Simulation summary

| formula | symmetry | system | method | remark | result |
|---|---|---|---|---|---|
| IrSc₂ | Fd3̄m | r²SCAN geometry | HSE06 + Boltzmann transport with a constant mean free path | the same calculation in r2SCAN missed its lab check | ordinary Hall effect (OHE) coefficient at 295 K (weak field, negative for electrons) -9.34 ×10⁻¹⁰ m³/C |
| amorphous Zr2Al2O7 | - | reaction Al-O + NH3 → Al-NH2 + H-O of one molecule with one Al-O bond, at one 1.79 Å bond picked for a low product, with the attacked Al bonded to 4 O, and the leaving O to 2 Al and 1 Zr at angles of 112° and 135° to the bond, in the product | r2SCAN+rVV10 | a learned potential made the glass; other bonds change too; the attacked bond doesn't fully break | Bader charge on the attacked Al atom 2.50 e; Bader charge on the leaving O atom -1.36 e; QTAIM charge of the molecule's N atom -1.67 e; atoms-in-molecules (AIM) net charge of the transferred hydrogen 0.62 e |